Simulation summary

At the r2SCAN meta-GGA level, an H atom (of a hydroxyl; nearest O at 0.962 and 3.14 Å; its O has Ga at 1.98 Å (which has 4 O), In at 2.32 Å (5 O)) at interstitial H (charge -1; as a hydroxyl; nearest metals Ga at 2.6 Å, In at 2.9 Å, In at 3.0 Å, Ga at 3.8 Å and Zn at 3.8 Å) in low-density amorphous InGaZnO4 (4.75 g/cm³) (remark: such values missed their lab check, which had only other elements; a learned potential made the glass; metals trap two of the electrons, and in HSE06 such forms are almost never as stable as charge +1) shows a C_Q(²H) of 0.319 MHz and an asymmetry η_Q of the quadrupole coupling tensor of 0.02.